DFT results

[LDA] BeHg₃Se₃Te (Amm2, orthorhombic) (remark: doubtful: it includes the strain energy of another functional's geometry): ΔE_f = -0.21 eV per atom
[MACE-MPA-0 (machine-learned potential)] Cu₂InMnSe₄ (I4̄2m, tetragonal): ΔE_f = -0.40 eV per atom
[PBEsol+SOC] As₄CdGa₂Sn (I4̄2m, tetragonal) (remark: doubtful: it includes the strain energy of another functional's geometry): ΔE_f = -0.18 eV per atom
[mBEEF] As₂Ni₄Sb₂Zr₃ (I4̄2m, tetragonal) (remark: doubtful: it includes the strain energy of another functional's geometry): ΔE_f = -0.78 eV per atom
[TM] Sc2NiAl3 (R-3m): ΔE_f = -0.56 eV per atom
[r2SCAN+rVV10] Ba6Bi3S2 (I4/mmm): ΔE_f = -1.49 eV per atom
[r²SCAN] Hf₃N₇Ru₄ (C2/m, monoclinic) (remark: doubtful: two programs disagree under PBEsol): ΔE_f = -0.62 eV per atom
[PBEsol] GaH₅K₂ (P4/mmm, tetragonal): ΔE_f = -0.13 eV per atom
[MACE-MPA-0 (machine-learned potential)] WCo5 (P-62m): ΔE_f = 0.03 eV per atom
[r²SCAN] RhPdP (P4/nmm): ΔE_f = -0.69 eV per atom
[TM] CeInOSe₂ (P4/nmm, tetragonal) (remark: doubtful: it includes the strain energy of another functional's geometry): ΔE_f = -1.86 eV per atom
[PBEsol] KRb2Ag3BiSb (R3m): ΔE_f = -0.25 eV per atom
[OFR2] CoLaSb (I4₁md, tetragonal): ΔE_f = -0.67 eV per atom
[r²SCAN] beta-quartz-type AlO₄P: ΔE_f = -2.92 eV per atom [experiment: AlO4P (berlinite, P3121): formation enthalpy = -2.9951 eV/atom (single crystal, 298 K)]
[r²SCAN] TaAlCo4Mo2 (P-4m2): ΔE_f = 0.17 eV per atom
[r2SCAN+rVV10] Sn2HfBr8 (C2/m) (remark: doubtful: it includes the strain energy of another functional's geometry): ΔE_f = -1.36 eV per atom
[PBEsol] K3Ba6Bi2SbO3 (C2/m): ΔE_f = -1.52 eV per atom
[rVV10] CoRh₅ (P3̄m1, trigonal): ΔE_f = 0.03 eV per atom
[LDA] As₂Ba₂CaCd₂MgN₂ (Cm, monoclinic) (remark: doubtful: it includes the strain energy of another functional's geometry): ΔE_f = -0.86 eV per atom
[r²SCAN] MgAl2SiO6 (R3): ΔE_f = -3.17 eV per atom
[SevenNet-0 (machine-learned potential)] Ce₂Cl₅N₂ (Cmmm, orthorhombic): ΔE_f = -1.20 eV per atom
[PBEsol] CrO₆S (P4/mmm, tetragonal) (remark: doubtful): ΔE_f = -0.73 eV per atom
[r²SCAN] Ca3As2 (P63/mmc): ΔE_f = -1.26 eV per atom
[vdW-DF-C09] Ni₂Ti (Fd3̄m, cubic) (remark: doubtful: it includes the strain energy of another functional's geometry): ΔE_f = -0.39 eV per atom
[OFR2] Sc2AgZn (Cmcm) (remark: doubtful: it includes the strain energy of another functional's geometry): ΔE_f = -0.33 eV per atom
[SevenNet-0 (machine-learned potential)] ordered Hf₀.₅Zr₀.₅IrCoIn (P4̄m2, tetragonal): ΔE_f = -0.49 eV per atom
[PBEsol] Zn2HgSe2Te (Cm): ΔE_f = -0.44 eV per atom
[PBEsol] Ag₃Cd (C2/m, monoclinic): ΔE_f = -0.05 eV per atom
[HSE06] As₂Ga₃LiSe₂ (P4̄m2, tetragonal): ΔE_f = -0.74 eV per atom
[SCAN] AgMnTe₂ (R3m, rhombohedral) (remark: not the ground state; doubtful: it includes the strain energy of another functional's geometry): ΔE_f = -0.24 eV per atom
[r²SCAN] AsMn₂Rh₃ (P3̄m1, trigonal): ΔE_f = -0.45 eV per atom
[SevenNet-l3i5 (machine-learned potential)] CsTlTcFCl5 (P4mm): ΔE_f = -1.36 eV per atom